{"formula": "H elimination from adsorbed SiH3Cl to adsorbed SiH2Cl on Si-terminated PtSi(011) (lattice axes b < a < c) carrying 6.3 Cl/nm²", "case": "slab area 1.58 × 10⁻¹⁴ cm² per cell", "xc": "harmonic transition-state theory on optB88-vdW//rev-vdW-DF2", "remark": "the same calculation in rev-vdW-DF2 missed its lab check on clean surfaces' barriers; the surface itself rearranges", "log10 of the backward rate constant in s⁻¹ (300 °C, per site at unit coverages)": 6.2}